Computed values

tetragonal MnSr$_2$O$_4$ (space group I4/mmm), (001) face, 6.3 Å thick by AM05 (remark: not the ground state; doubtful: it includes the strain energy of another functional's geometry) => γ$_{surf}$ 0.63 J/m2
CsRbO2 (space group Imm2), (100) surface, 6.3 Å film by DFT-PBEsol => γ$_{surf}$ 0.41 J/m2